Calculated properties

LaAu2Si2 (No. 139)
functional: RPA@r²SCAN
E_f: -0.6 eV atom⁻¹

BaBiO3 (R3)
functional: MS0
E_f: -1.9 eV atom⁻¹

Hf2MoAg (No. 123)
functional: hybrid DFT (HSE06)
E_f: -0.1 eV atom⁻¹

CGe2Si5 (R3m)
functional: hybrid DFT (HSE06)
remark: doubtful: it includes the strain energy of another functional's geometry
E_f: 0.3 eV atom⁻¹

RbPtH2 (No. 63)
functional: r²SCAN+D3(BJ)
E_f: -0.3 eV atom⁻¹

Ni6InSn5 (No. 155)
functional: r²SCAN+rVV10
E_f: -0.2 eV atom⁻¹

ScZn3GaO6 (No. 160)
functional: hybrid DFT (HSE06)
E_f: -2.1 eV atom⁻¹

MoTaSe4 (No. 187)
functional: RPA@PBEsol
remark: doubtful: it includes the strain energy of another functional's geometry
E_f: -0.8 eV atom⁻¹